Task: estimate the r²SCAN result for a Mo2Nb3Ti4(023) slab in P-1.
Answer: surface energy 2.3 J/m2

Q: What does r²SCAN give for the (311) surface of AgPd5Se8 in F-43m?
A: The surface energy is 0.6 J/m2.

Task: estimate the r²SCAN result for a CdY3N(010) slab in Imma.
Answer: surface energy 1.2 J/m2

Task: estimate the r²SCAN result for a CsCl-type ReTi(111) slab.
Answer: surface energy 3.1 J/m2

Task: estimate the r2SCAN+D4 result for a TiSe3(10-2) slab in P21/m.
Answer: surface energy 0.3 J/m2

Q: What does r2SCAN+rVV10 give for the (152) surface of Zn5Te4Se in Imm2?
A: The surface energy is 0.5 J/m2.

Task: estimate the r²SCAN result for a PbZn15Ge16As8P24(1-21) slab in P1.
Answer: surface energy 0.8 J/m2

Q: What does r2SCAN+rVV10 give for a ZrIn2Se3(101) slab in P21/m?
A: The surface energy is 0.3 J/m2.

Q: What does r²SCAN give for an ordered Mg0.5Zn0.5S(110) slab in I-42d?
A: The surface energy is 0.6 J/m2.

Task: estimate the r2SCAN+rVV10 result for a Sn3Zr5(10-12) slab in P63/mcm.
Answer: surface energy 1.8 J/m2

Q: What does r²SCAN give for a MnIn8P7F48(010) slab in P1 (remark: perhaps lowered by a distortion)?
A: The surface energy is 0.1 J/m2.

Q: What does r2SCAN+rVV10 give for a ScGe2(010) slab in Cmcm?
A: The surface energy is 1.3 J/m2.